Crystal; Symmetry; System; Functional; Remark; Result
NbTi2C3; P-3m1; (10-10) face, 10.7 Å film; rev-vdW-DF2; doubtful: it includes the strain energy of another functional's geometry; surface energy γ 3.96 J/m²
CdSnGe2O6; C2/c; (0 1 0) face, 10.0 Å film; DFT-PBEsol; -; "mean nearest-neighbor separation 1.840 Å; z_max − z_min of the slab's atomic positions 9.494 Å; shortest interatomic distance 1.721 Å"